FrMnAs (space group P4/nmm)
functional: r2SCAN+rVV10 shifted to the HSE06 gap
theoretical optical absorption onset relative to E_g: 0.04 eV
photon energy hν at the 10 per micron onset of direct absorption: 2.07 eV
direct-transition absorption coefficient α(589 nm): 12 per μm
theoretical maximum power conversion efficiency of a 0.5 μm thick solar cell from direct absorption: 31.0 %

tetragonal ordered Mg0.5Zn0.5Pd3 (space group P4/mmm, #123)
functional: DFT-r2SCAN
C11: 230 GPa
C12: 97.4 GPa
C13: 142 GPa
C33: 184 GPa
C44: 63.1 GPa
C66: 15.0 GPa

orthorhombic CaMg5Ni2 (space group Immm, #71)
functional: DFT-r2SCAN
minimum Mg–Ni interatomic distance: 2.53 Å
minimum Ca–Ni interatomic distance: 3.19 Å

rhombohedral hexalithium uranate (Li6UO6) (space group R-3m, #166)
functional: DFT-r2SCAN
zz component of the O electric-field-gradient tensor in its principal axis system: 1.08 ×10²¹ V/m²
oxygen electric field gradient (EFG) asymmetry parameter: 0.91
size of the O NMR quadrupolar coupling C_Q: 0.668 MHz
highest zero-field quadrupole resonance frequency of the O nuclei: 0.179 MHz

rhombohedral Rb3Sc3HfSe8 (space group R-3m, #166)
functional: r2SCAN+rVV10
E_f: -1.8 eV atom⁻¹

orthorhombic Mg8Au3Sn2 (space group Cmmm, #65)
functional: DFT-r2SCAN
small-sphere absorption in water over the 400–700 nm range: 15 μm²/μm³
small-sphere absorption in water over the 700–1350 nm range: 5.4 μm²/μm³

tetragonal Ti4NiZn5 (space group P4/mmm, #123)
functional: DFT-r2SCAN
shear elastic modulus: 62.1 GPa
elastic modulus: 159 GPa
Poisson's coefficient ν: 0.28
density: 6.56 g/cm^3
bulk modulus: 122 GPa
universal elastic anisotropy index: 2.2

triclinic C22H22N4NiO4 (space group P-1, #2)
functional: r2SCAN+rVV10
zz component of the Ni electric-field-gradient tensor in its principal axis system: 3.02 ×10²¹ V/m²
nickel electric field gradient (EFG) asymmetry parameter: 0.56
size of the Ni NMR quadrupolar coupling C_Q: 11.8 MHz
highest zero-field quadrupole resonance frequency of the Ni nuclei: 6.21 MHz